MACE-MPA-0 (machine-learned potential) predicts that BaY2Se3 in P-3m1 (on the lattice of BaLa2Se3) has a lowest optical phonon at the zone centre (negative if imaginary) of 58.98 cm⁻¹. r²SCAN gives Pb4HgS3Se2 in I4mm a lowest optical phonon at the zone centre (negative if imaginary) of -31.57 cm⁻¹. MACE-MPA-0 (machine-learned potential) gives MgRh3B in Pm-3m, #221 a lowest optical phonon at the zone centre (negative if imaginary) of 110.8 cm⁻¹. PBEsol gives SrLa3Al8 in P3m1, #156 a lowest optical phonon at the zone centre (negative if imaginary) of 88.46 cm⁻¹, a resistivity from phonons at 300 K (in the basal plane) of 68.29 μΩ cm, a resistivity from phonons at 300 K (along c) of 62.14 μΩ cm, an electron-phonon coupling constant λ of 0.523 and an electrons' mean free path at 300 K of 3.483 nm.